Task: estimate the PET-OMat-S (machine-learned potential) result for Nb8Sn3AuC4 (Imm2).
Answer: cell volume per atom 15.9 A^3/atom

Task: estimate the HSE result for CdZn$_{2}$O$_{3}$ (I$\bar{4}$m2, #119).
Answer: cell volume per atom 13.3 A^3/atom